Simulation summary

Y₃Sc₂InN₆ in Pmm2, orthorhombic; PBEsol; hole mass (harmonic mean over directions): 0.398 m_e; shear modulus (Hill average): 121.0 GPa; Young's modulus (Hill average): 297.2 GPa; highest zone-centre vibration of the computed cell: 593.2 cm⁻¹; energy of mixing from YScN2 and YInN2 in the Pmmm structure: 13.33 meV/atom; Poisson's ratio (Hill average): 0.228
RbTlIn2I2Cl2 in P2/m; LDA (remark: doubtful); hole mass (harmonic mean over directions): 0.337 m_e
CsAgS₃ in C2/c, monoclinic; r2SCAN (remark: doubtful); hole mass (harmonic mean over directions): 1.884 m_e
AsPSe₃ in C2/m, monoclinic; rev-vdW-DF2 (remark: doubtful); hole mass (harmonic mean over directions): 0.237 m_e